DFT results

According to rev-vdW-DF2//r2SCAN+rVV10, the removal of one surface atom as SiH(g) on (2×1)-reconstructed Si(100) carrying one H on every dimer atom (surface unit cell of 1.18 nm²) (remark: not checked against measurements; an upper bound) has a lowest-energy removal cost among the sites examined, any ligands taken off the surface of 6.48 eV.